HSE06 run on Rb2Zn2O3 (C2/m) finished: volume = 17 Å3/atom
PBEsol run on Hf2Zr4C4O3 (P21/m) finished: volume = 12 Å3/atom
r²SCAN run on O4ReSr (P21/c, No. 14) finished: volume = 14 Å3/atom
PBEsol run on O3Zr4 (R-3m, No. 166) finished: volume = 15 Å3/atom